crystal; symmetry; method; DOS at the Fermi level (SOC included) [per eV per atom]; SOC-corrected cohesive energy [eV per atom]
LaScPt2; Amm2, #38; r²SCAN; 0.59; 5.70